{"compound": "B1-phase GaN with Ca occupying 16.7% and Zr occupying 16.7% of cation sites", "system": "unstressed, disorder represented by a single Ga32Ca8Zr8N48 quasirandom cell", "method": "HSE06 on r2SCAN+rVV10 geometries", "remark": "this method missed its lab check", "theoretical electronic band gap (counting any defect levels) [eV]": 2.75}
{"compound": "hydroxylated wurtzite ZnO(10-10), with 3.0 terminal OH, 3.0 bridging OH and 3.0 H2O per nm²", "system": "reaction O-H* + TiCl4 → O-TiCl3* + HCl (first ligand exchange), 1.34 nm² cell", "method": "transition-state theory on r2SCAN+rVV10", "remark": "this method missed its lab check on barriers; a lower path may exist; other bonds change too", "base-10 logarithm of the rate constant (s⁻¹) at 100 °C, with the adsorbed state as the initial state": 2.4, "base-10 logarithm of the rate constant (s⁻¹) at 200 °C, with the adsorbed state as the initial state": 4.6, "base-10 logarithm of the rate constant (s⁻¹) at 300 °C, with the adsorbed state as the initial state": 6.1, "base-10 logarithm of the rate constant (s⁻¹) at 400 °C, with the adsorbed state as the initial state": 7.2}
{"compound": "Al3Ni", "space_group": "Pnma", "system": "stoichiometric crystal", "method": "RPBE + transition-state theory with r2SCAN vibrations", "remark": "the same calculation in r2SCAN missed its lab check on diffusion in compounds; leaves out a mechanism that could be faster; a lower path may exist", "local Arrhenius slope −kB ∂ln D/∂(1/T) at 300 °C for net-transport, non-tracer D of whole formula units along c [eV]": 2.33, "log10[Df.u. (cm² s⁻¹)] for net mass transport, not tracer diffusion, at 100 °C, ∥ c": -31.6, "log10[Df.u. (cm² s⁻¹)] for net mass transport, not tracer diffusion, at 300 °C, ∥ c": -20.6, "log10[Df.u. (cm² s⁻¹)] for net mass transport, not tracer diffusion, at 400 °C, ∥ c": -17.6}
{"compound": "gas-phase ion-pair formation e⁻ + ZrCl4(py) → ZrCl3(py)⁺ + Cl⁻ + e⁻", "system": "py: pyridine", "method": "r2SCAN-D4//ωB97X-D3(BJ)", "remark": "not checked against measurements", "0 K thermochemical threshold energy [eV]": 6.76}